Simulation summary

formula & symmetry & system & functional & remark & result \\
\hline
a-SiO$_{2}$ with an OH site density of 4.1 sites/nm² & - & reaction CH3O3S* + H* → MeSO3H at a full inhibitor layer of methanesulfonic acid (bound by MeSO3H + OH* → CH3SO3* + H2O; 3.4 per nm²), slab cell with a surface area of 1.45 nm² & optB88-vdW//r2SCAN+rVV10 & r2SCAN+rVV10 missed its lab check on layers' densities and losses; one patch of a glass that a learned potential made; the products lie above the transition state; the slab has a lower form & activation energy 1.01 eV \\
amorphous indium-gallium oxide (1:1 In:Ga) & - & O atom (bonded to 1 In and 2 Ga at 1.83 to 2.11 Å), melt-quench model no. 1, without defects & HSE06 on r2SCAN geometries & such values missed their lab check; a learned potential made the glass & C_Q(¹⁷O) 6.08 MHz \\
Ta(NH)I$_{2}$* decomposition to TaI$_{2}$* and NH* over the N-terminated (10$\bar{1}$1) facet of epsilon-TaN & - & - & optB88-vdW//rev-vdW-DF2 & this method puts whole depositions too far uphill & energy change of the surface reaction, each species adsorbed on its own 0.46 eV \\
O atom adsorbed on Ru(0001) at a N precoverage of 5.9 nm⁻² & - & lateral cell area: 1.02 nm² & rev-vdW-DF2 & - & shortest O–Ru bond length between adsorbate and surface 1.96 Å \\
O atom loss from gaseous LaOF to form LaF & - & - & PBE0-D3(BJ)//ωB97X-D3(BJ) & not checked against measurements & bond dissociation energy D_0 7.17 eV \\
dissociation step *CH$_{3}$CH → *CH$_{3}$ + *CH on the (111) facet of Ir & - & - & harmonic transition-state theory on RPBE//rev-vdW-DF2 & - & log10(k$_{1}$/s⁻¹), forward step, T = 200 °C 3.0; log10(k$_{1}$/s⁻¹), forward step, T = 300 °C 4.7; log10(k$_{1}$/s⁻¹), forward step, T = 400 °C 6.0; log10 of the reverse reaction rate per site in s⁻¹ at unit coverages and 300 °C -0.2 \\
bare copper(111) & - & full inhibitor layer of hexamethyldisilazane (bound by SiMe3(NHSiMe3) → Si2C6H18N* + ½ H2), 1.48 nm² periodic slab, molecular surface concentration 2.7 nm⁻² & rev-vdW-DF2//r2SCAN+rVV10 & r2SCAN+rVV10 missed its lab check on layers' densities and losses; the full layer is unfavourable at 200 °C and 100 Pa; this layer may not form & mean reaction energy, ΔE$_{rxn}$, per molecule 0.13 eV; ΔE for re-adding the most weakly bound molecule to the layer -0.08 eV \\
second transition state in the aqueous cleavage of the Hf-O bond of Hf(OH)3-OZr(OH)3 (a cluster model of doped or mixed HfO2) by HF with H3O⁺ & - & 3 further explicit waters, etchant at 1 mol/L, its parts already together, a path on which the metal first binds the new group; at this point: 2 H transfers & ωB97M-V/SMD//B3LYP-D4 & - & Wiberg index of the scissile Hf–O bond to the leaving group 0.61; IAO partial charge of the central Hf 1.79 e; IAO partial charge of the leaving oxygen atom -0.84 e \\
isolated K atom on a suspended pristine GaSe monolayer & - & where the adatom comes to rest & r2SCAN+rVV10 & - & Bader effective charge of K, positive for electron loss 0.87 e; nearest-neighbour K–Se distance 3.25 Å \\
interstitial O$_{2}$ molecule in 2:1:3 amorphous In-Ga-Zn oxide (ratio In:Ga:Zn) & - & charge -2, as a peroxide ion, with O bonded to Zn at 1.93 Å, In at 2.27 Å, and O bonded to Ga at 1.96 Å, Zn at 2.03 Å & r²SCAN & a learned potential made the glass; in a larger cell the conduction band may take its electrons & bond distance R_O–O 1.471 Å; wavenumber of the highest harmonic normal mode of the defect in a frozen host 884 cm⁻¹; average Bader charge of those O atoms -0.72 e \\
SiH3(NMe2) adsorbed on bare Co(0001) & - & coverage 1.19 per nm², intact & r2SCAN+rVV10 & partly dissociated, with a bond stretched by over 18%; at best metastable, as a reacted form is lower in r2SCAN+rVV10 & net Bader charge of the adsorbate -0.12 e; ΔΦ -1.08 eV; absolute value of the Hirshfeld magnetic moment on the adsorbate 0.07 μ_B \\
beta-Si3N4 & P63/m & vacancy of N next to interstitial H, charge -2, on the N site with 3 Si at 1.73 to 1.74 Å & r²SCAN & - & N Bader charge (mean of 2 atoms, 3.2 Å from defect centre) -2.34 e; N Bader charge (mean of 3 atoms, 3.4 Å from defect centre) -2.31 e; Bader effective charge of an individual N atom at a distance of 3.5 Å from the defect center -2.32 e; Si Bader charge (mean of 2 atoms, 3.5 Å from defect centre) 3.07 e \\
GaSb & F-43m & Sb vacancy at the intrinsic stacking fault on (111), charge +1 & r²SCAN & not checked against measurements & dopant segregation energy at the site closest to the fault plane, taken from the side of the polar fault with the lower dopant energy, negative values meaning segregation is favored -0.067 eV \\
isolated neutral V–Zr diatomic system & - & lowest potential curve found, separated-atom asymptote set to zero & scalar-relativistic MP2 & not checked against measurements & pair interaction energy at an interatomic distance of 0.35 Å 4281.3 eV; pair interaction energy at an interatomic distance of 0.4 Å 2950.6 eV; pair interaction energy at an interatomic distance of 0.45 Å 2113.1 eV; pair interaction energy at an interatomic distance of 0.5 Å 1552.5 eV; pair interaction energy at an interatomic distance of 0.6 Å 881.2 eV; pair interaction energy at an interatomic distance of 0.7 Å 519.5 eV \\
dissociative ionization of gaseous C$_{2}$F$_{5}$COF by electron impact to give CF$_{2}$CFO + CF$_{3}$⁺ + 2 e⁻ & - & parent molecule: pentafluoropropionyl fluoride & r2SCAN-D4//ωB97X-D3(BJ) & - & thermodynamic threshold energy at 0 K 12.28 eV \\
layered hexagonal (held flat) GaN with Y on 16.7% of the cation sites & - & clamped to the wurtzite phase's (0001) plane at -1% biaxial strain, one quasi-random Ga40Y8N48 cell & r2SCAN+rVV10 & - & effective coordination number of Ga 3.1; mean bond length around Ga 1.854 Å; effective coordination number of Y 4.1; mean bond length around Y 2.186 Å; effective coordination number of N 2.9; mean bond length around N 1.870 Å \\
gas-phase reaction MoOF4 + SiH3NHSiH3 → Mo(N(SiH3)2)(OH)F4 & - & second reactant: a molecular model of an imide bridge; surface modeled: silicon nitride & ωB97X-D3(BJ) & - & molar activation entropy from infinitely separated reactants along the singlet reaction path at 1 bar and 298 K -187.4 J/(mol K); ZPE contribution to ΔH‡ relative to the separated reactants on the singlet surface -3.5 kJ mol⁻¹ \\
am-In$_{2}$O$_{3}$ & - & mean spectrum of 8 random O atoms, pristine, quenched model 4, 1 eV broadening, energies calibrated against the measured ZnO peak & r2SCAN with half a core hole & not checked against measurements; a learned potential made the glass & O K-edge XAS peak cross-section (1st of 2 peaks) 1.15 Mb; absolute height of the 2nd of 2 peaks in the oxygen K-edge absorption spectrum 0.95 Mb \\
α-Ga$_{2}$O$_{3}$ & R$\bar{3}$c & B$_{\mathrm{i}}$ defect & HSE06 & - & nearest-neighbour B–O distance, charge state +3 1.39 Å; nearest-neighbour B–O distance, charge state +1 1.51 Å \\
anatase TiO2 with 1 Be for Ti and 2 Sb for Ti in 8 formula units & - & lowest arrangement found, stress-free, space group P1, the ideal anatase cell's axes a ≤ b, single domain at 0 K and fixed strain & LDA & the same calculation in r2SCAN+rVV10 missed its lab check & average static dielectric constant 24.0; total (electronic + ionic) dielectric constant along a 21.8; zero-frequency dielectric constant for E ∥ b 34.5; static permittivity ε$_{c}$ 15.7 \\
monoclinic ZrO$_{2}$, space group P21/c, doped with calcium (3.12% of cation sites) and containing 1.56% compensating oxygen vacancies & - & +1% biaxial strain relative to the polar phase's (111) plane, lowest-energy orientation for this phase, one Zr$_{31}$CaO$_{63}$ SQS cell & r2SCAN+rVV10 & not checked against measurements & shortest lattice parameter of the pseudocubic cell 4.963 Å; intermediate-length cell edge in the pseudocubic setting 5.115 Å; length of the longest pseudocubic cell edge 5.324 Å \\
Si at a Ni site of the [$\bar{1}$11] Σ7 (321) symmetric tilt grain boundary in NiAl with the CsCl structure & - & 0.92 nm² per solute atom & RPBE & not checked against measurements & change in ideal work of separation per segregant atom, Rice-Wang thermodynamic model, segregant remaining at its as-fractured site (negative if embrittling) -0.42 eV \\
silicon-rich hydrogenated amorphous silicon nitride (SiN:H) with 13% H (modelled as Si52N56H16) & - & reaction Si-Si + HF → Si-F + H-Si of one molecule with one Si-Si bond, at one 2.41 Å bond picked as typical, with the attacked Si bonded to 1 H, 2 N and 1 Si, and the leaving Si to 3 N and 1 Si at angles of 107°, 110° and 111° to the bond & PBE0-D3(BJ) on r2SCAN+rVV10 geometries & the glass is a bond-switching model & calculated band gap at Γ of the host cell before the molecule is added 4.09 eV; calculated Γ-point band gap of the supercell in the pre-reaction complex 4.08 eV; calculated Γ-point band gap of the cell at the transition state 4.06 eV; calculated E$_{g}$ (supercell, Γ, product state) 4.04 eV \\
amorphous In-Ga-Zn oxide (In:Ga:Zn = 5:1:6) & - & O atom (bonded to 2 In and 2 Zn; 2.83 Å from the defect) at an O vacancy (charge +2; the missing O was bonded to 2 In and 1 Zn; nearest metals Zn at 2.1 Å, In at 2.4 Å, In at 2.4 Å, Zn at 3.0 Å and In at 3.3 Å) & HSE06 on r2SCAN geometries & such values missed their lab check; a learned potential made the glass; includes a lasting rearrangement of the glass & C_Q(¹⁷O) -2.84 MHz \\